DFT results

| compound | symmetry | system | functional | result |
|---|---|---|---|---|
| Hf-Co-Au compound Hf$_{4}$Co$_{3}$Au | Pm | at the lattice parameters of Hf$_{4}$Pt$_{3}$Au | HISS | DOS near E$_{F}$ (about ±0.2 eV) 0.532 states/eV per atom |
| Nb$_{2}$Se$_{9}$ (niobium selenide) | C2/c | - | r²SCAN+D3(BJ) | theoretical bandgap energy 0.83 eV |